Compound; Case; Theory; Remark; k_B T² d ln k/dT for the reaction from the adsorbed state at 250 °C [eV]; log10 of the rate constant from the adsorbed state in s⁻¹ at 250 °C; Decadic logarithm of the reverse reaction rate constant, k in s⁻¹, at 250 °C; log10 of the reaction probability at 250 °C
amorphous SiO2 with 4.1 OH/nm²; "reaction Ru(tmm)(CO)3 → Ru(tmm)(CO)2* + CO (Ru(tmm)(CO)3 = tricarbonyl(trimethylenemethane)ruthenium) at a full inhibitor layer of butanoic acid (bound by nPrCOOH + OH* → C4H7O2* + H2O; 3.4 per nm²), A = 1.45 nm², P = 10 Pa"; transition-state theory on rev-vdW-DF2//r²SCAN+rVV10; "not checked against measurements; an unconfirmed saddle; one patch of a glass that a learned potential made; the slab has a lower form; with estimated vibrations"; 2.05; -7.8; 12.0; -20.4